Li3VO4 (Pnma) (at 600 K) was studied in DFT-r2SCAN, where its κ_lat equals 5.6 W/m-K, its isotopically pure lattice thermal conductivity equals 5.7 W/m-K, its lattice thermal conductivity at a grain size of 100 nm equals 4.4 W/m-K, its phonon thermal diffusivity Dph equals 1.6 mm²/s, its CV/V equals 3.48 MJ/(m³ K) and its Cv-weighted anharmonic phonon linewidth as % of frequency equals 4.2.